When a (1 0 0)-oriented surface of As5B4Ga [No. 44] (3.5 Å thick) is calculated with WC, the electron affinity is 3.98 eV.
When the (11-20) surface of CoOsF6 [R-3] (13.0 Å film) is calculated with HSE06, the electron affinity is 6.30 eV.
We ran HSE06+D3 on a free-standing 2D crystal of Bi2Po2S [No. 166] (1 ML) and found that its electron affinity is 4.16 eV.
When the (010) surface of RbCaBrI2 [P21/m] (6.9 Å film) is calculated with HISS, the electron affinity is 2.17 eV.
We ran WC on a (0 0 1)-oriented surface of Ge2Si3 [No. 15] (12.4-Å-thick slab passivated with hydrogen) and found that its electron affinity is 3.55 eV.
We ran HSE06 on a (0 1 0)-oriented surface of AsCdGeP [No. 9] (4.1 Å thick) and found that its electron affinity is 4.17 eV.
We ran MS1 on a (0 1 0)-oriented surface of AgBi2ClSe3 [No. 11] (8.2 Å thick) and found that its electron affinity is 4.20 eV.
We ran PBEsol on the (010) surface of CoPS [P21/c] (10.7 Å film) and found that its electron affinity is 4.92 eV.